Q: What does GGA-PBEsol give for the (110) surface of CoPt5Ni4 (P4/mmm) (5.7 Å film)?
A: The mean nearest-neighbour distance is 2.562 Å, the slab thickness between the outermost nuclei is 3.723 Å and the shortest interatomic contact is 2.537 Å.

Task: estimate the r²SCAN result for the (010) surface of Y5TiN6 (C2/m) (10.1 Å film).
Answer: mean nearest-neighbour distance 2.188 Å, slab thickness between the outermost nuclei 8.401 Å and shortest interatomic contact 1.903 Å

Task: estimate the r²SCAN result for the (001) face of Ni4CaGe6 (I-42m, no. 121) (slab thickness = 4.4 Å).
Answer: mean nearest-neighbour distance 2.437 Å, slab thickness between the outermost nuclei 3.643 Å and shortest interatomic contact 2.384 Å

Task: estimate the r²SCAN result for the (101) face of Pb2Lu (I4/mmm, no. 139) (slab thickness = 10.9 Å).
Answer: mean nearest-neighbour distance 3.216 Å, slab thickness between the outermost nuclei 9.365 Å and shortest interatomic contact 3.163 Å